r2SCAN+rVV10 gives Fm-3m Cu(100) on R-3m CuAlO2(01-12) a shortest distance across of 2.07 Å and an interface dipole of 0.473 eV.
r2SCAN+rVV10 predicts that Rh(001) on Sr2TiO4(001) (K2NiF4 structure) (remark: this method failed a lab check: a work of adhesion's change between two substrates) has a work of separation of 1.32 J/m², a work of adhesion (at most twice the metal's surface energy) of 1.32 J/m² and a contact angle of 125 degrees.
r2SCAN+rVV10 with HSE06 band edges predicts that SiO2(100) [I-42d] grown on cubic BaSnO3(110) has a valence offset (film less substrate) of -1.53 eV and a conduction offset (film less substrate) of 3.72 eV.
DFT-r2SCAN gives tetragonal In3Zr4SnTe4 in #111 a calculated band gap of 0.00 eV.
DFT-r2SCAN predicts that orthorhombic TiNiAl in #63 has a density of 5.36 g/cm³, an energy above competing phases of 27 meV/atom, a cohesive energy of 4.86 eV/atom and a states at Fermi level of 0.82 per eV per atom.
r2SCAN+rVV10 gives P4/nmm LaOCl(001) on P42/mbc PdSe(001) a work of separation of 0.378 J/m², a shortest distance across of 2.55 Å and an interface dipole of -0.599 eV.
r2SCAN+rVV10 with HSE06 band edges gives P-4m2 InGaSb2(100) [zincblende (110)] on P-4m2 AlInP2(112) [zincblende (110)] a valence offset (film less substrate) of 0.727 eV and a conduction offset (film less substrate) of -1.35 eV.
DFT-r2SCAN predicts that LuTc2SiC in Cmcm has a magnetic moment of 0.00 μB per atom.
r2SCAN+rVV10 gives cubic BaF2(111) on top of fergusonite GdNbO4(010) a work of separation of 0.751 J/m², a shortest distance across of 2.22 Å and an interface dipole of -1.16 eV.
r2SCAN+rVV10 predicts that cubic TbHg(100) on top of trigonal Er2O2Se(01-11) has a shortest distance across of 2.18 Å and an interface dipole of 0.554 eV.
r2SCAN+rVV10 with HSE06 band edges gives hexagonal ZnO(0001)A grown on cubic GaN(111)B, lattice match 2 a valence offset (film less substrate) of -1.29 eV and a conduction offset (film less substrate) of -1.77 eV. Experimentally, the interface of GaN with ZnO has a valence band offset of 0.8 eV (GaN's edge is the higher, film, ZnO grown by plasma-enhanced MBE, XPS/UPS) and a conduction band offset of 0.7 eV (GaN's edge is the higher, film, sputtered ZnO, XPS).
r2SCAN+rVV10 with HSE06 band edges predicts that V(110) on top of Y2SiO5(001) (X2 oxyorthosilicate type) has an electron barrier of 2.13 eV.